DFT (r2SCAN) run on K2TeBrF6 (Fm-3m), at 2 GPa finished: near-Fermi-level density of states (DOS, window half-width ≈ 0.2 eV) = 0.340 states/eV per atom
LAK run on Li2AuGe (F-43m) finished: near-Fermi-level density of states (DOS, window half-width ≈ 0.2 eV) = 0.251 states/eV per atom, mean carrier speed at the Fermi energy = 10.08 10⁵ m/s
DFT-LDA run on orthorhombic intermetallic MnCoPdNi (#25), -2% biaxial strain parallel to (001) finished: near-Fermi-level density of states (DOS, window half-width ≈ 0.2 eV) = 1.776 states/eV per atom, mean carrier speed at the Fermi energy = 1.549 10⁵ m/s, spin polarisation near the Fermi level = 2.72 %, maximum local spin moment = 2.227 μB
DFT (r2SCAN) run on delta-tungsten mononitride (#187) finished: near-Fermi-level density of states (DOS, window half-width ≈ 0.2 eV) = 0.497 states/eV per atom, mean carrier speed at the Fermi energy = 7.240 10⁵ m/s
DFT (PBE) run on CoAuSn8 (C222) finished: near-Fermi-level density of states (DOS, window half-width ≈ 0.2 eV) = 0.383 states/eV per atom
DFT (PBEsol) run on rocksalt yttrium monoselenide (#225), -2.4% biaxial strain parallel to (001) finished: near-Fermi-level density of states (DOS, window half-width ≈ 0.2 eV) = 0.461 states/eV per atom, mean carrier speed at the Fermi energy = 8.768 10⁵ m/s, strain energy = 21.30 meV/atom, mean in-plane stress σ∥ (positive = tensile) = -6.609 GPa
WC run on monoclinic hafnium cobalt nickel silicide HfCoNi₂Si₄ (#6), +2% [100] uniaxial strain, lateral dimensions fixed finished: near-Fermi-level density of states (DOS, window half-width ≈ 0.2 eV) = 0.435 states/eV per atom
DFT-LDA run on eta2-AlCu (#12), under uniaxial strain of +3% in the [001] direction finished: near-Fermi-level density of states (DOS, window half-width ≈ 0.2 eV) = 0.205 states/eV per atom, strain energy = 5.922 meV/atom, uniaxial normal stress (compression negative) = 4.863 GPa
DFT (PBEsol) run on monoclinic intermetallic CoCuAl₂ (#10) finished: near-Fermi-level density of states (DOS, window half-width ≈ 0.2 eV) = 0.555 states/eV per atom, mean carrier speed at the Fermi energy = 4.221 10⁵ m/s
DFT (PBEsol) run on monoclinic zirconium titanium silicide ZrTiSi₂ (#10), with the lattice vectors of ZrTiGe₂ finished: near-Fermi-level density of states (DOS, window half-width ≈ 0.2 eV) = 0.610 states/eV per atom, directionally averaged bare plasma frequency = 3.810 eV, directionally averaged resistivity–mean free path product = 15.06 10⁻¹⁶ Ω m²
AM05 run on monoclinic intermetallic NiPd (#12) finished: near-Fermi-level density of states (DOS, window half-width ≈ 0.2 eV) = 1.650 states/eV per atom, mean carrier speed at the Fermi energy = 2.234 10⁵ m/s, spin polarisation near the Fermi level = -79.13 %, maximum local spin moment = 0.811 μB
r2SCAN+rVV10 run on trigonal PbSi₂CGe₂ (#156) finished: near-Fermi-level density of states (DOS, window half-width ≈ 0.2 eV) = 0.218 states/eV per atom
WC run on tetragonal titanium hydride, +1% biaxial strain parallel to (110) finished: near-Fermi-level density of states (DOS, window half-width ≈ 0.2 eV) = 0.411 states/eV per atom, mean carrier speed at the Fermi energy = 2.264 10⁵ m/s
DFT (PBEsol) run on trigonal copper nickel antimonide CuNiSb₂ (#164) finished: near-Fermi-level density of states (DOS, window half-width ≈ 0.2 eV) = 0.397 states/eV per atom, mean carrier speed at the Fermi energy = 7.027 10⁵ m/s
BLYP run on bcc indium, under uniaxial strain of +1% in the [111] direction finished: near-Fermi-level density of states (DOS, window half-width ≈ 0.2 eV) = 0.529 states/eV per atom, mean carrier speed at the Fermi energy = 12.12 10⁵ m/s, strain energy = -0.306 meV/atom, uniaxial normal stress (compression negative) = -0.160 GPa
DFT-LDA run on trigonal Ge₂Ti₂Te₅ (#164), under uniaxial strain of +3% in the [11-20] direction finished: near-Fermi-level density of states (DOS, window half-width ≈ 0.2 eV) = 0.800 states/eV per atom
DFT (PBEsol) run on orthorhombic GaSbSeTe₂ (#44), under uniaxial strain of +1.5% in the [001] direction (remark: doubtful) finished: near-Fermi-level density of states (DOS, window half-width ≈ 0.2 eV) = 0.349 states/eV per atom
r2SCAN+rVV10 run on trigonal intermetallic AgCuIn (#156) finished: near-Fermi-level density of states (DOS, window half-width ≈ 0.2 eV) = 0.255 states/eV per atom, mean carrier speed at the Fermi energy = 11.52 10⁵ m/s
vdW-DF-cx run on rhombohedral intermetallic AuIn₂ (#160) finished: near-Fermi-level density of states (DOS, window half-width ≈ 0.2 eV) = 0.437 states/eV per atom, mean carrier speed at the Fermi energy = 10.58 10⁵ m/s
DFT-LDA run on WHfCAl (R3m), on the lattice of WTiCAl finished: near-Fermi-level density of states (DOS, window half-width ≈ 0.2 eV) = 0.466 states/eV per atom, mean carrier speed at the Fermi energy = 3.944 10⁵ m/s
DFT-LDA run on cubic Ta₃SiC₄ (#215) finished: near-Fermi-level density of states (DOS, window half-width ≈ 0.2 eV) = 0.561 states/eV per atom
rVV10 run on orthorhombic hafnium titanium silicide HfTi₃Si₄ (#47), under 2.5 GPa finished: near-Fermi-level density of states (DOS, window half-width ≈ 0.2 eV) = 0.510 states/eV per atom
DFT (PBE) run on cubic CaSbO₃ (#221), with the lattice vectors of SrSbO₃ finished: near-Fermi-level density of states (DOS, window half-width ≈ 0.2 eV) = 0.144 states/eV per atom
optB86b-vdW run on hexagonal WPCl (#187), under 2 GPa finished: near-Fermi-level density of states (DOS, window half-width ≈ 0.2 eV) = 0.630 states/eV per atom